* thermal ALD, film: CoSi2, starting surface: CoSi2(111), Si-terminated, pulse sequence: Co(CH2CHCH2)(CO)3, SiCl4, H2, doses: 10 Pa for 2 s then 100 Pa for 10 s then 100 Pa for 10 s, with 5 s purges: a mean-field microkinetic model on rev-vdW-DF2 (worse than guessing on published processes) (remark: this model missed its lab check; growth from the precursor alone may be false; the model has no sink for the precursor's carbon, so any that stays limits growth; no growth of CoSi2, with solid C favoured; that may be false, as this functional puts deposition too far uphill; not yet steady) net Co loading per cycle at T = 200 °C 0.037 atoms/nm², net Si loading per cycle at T = 200 °C 0.00 atoms/nm²
* Co(acac)2/SiH2Cl2 thermal ALD process for CoSi on CoSi(100) with mixed Co/Si termination, doses: 10 Pa for 2 s then 100 Pa for 10 s, with 5 s purges, acac: acetylacetonate: a mean-field microkinetic model on rev-vdW-DF2 (worse than guessing on published processes) (remark: this model missed its lab check; growth from the precursor alone may be false; the model has no sink for the precursor's carbon, so any that stays limits growth; some by-products' volatility is assumed; no growth of CoSi, with solid C favoured; that may be false, as this functional puts deposition too far uphill) net Co loading per cycle at T = 300 °C 0.0051 atoms/nm², net Si loading per cycle at T = 300 °C 0.010 atoms/nm²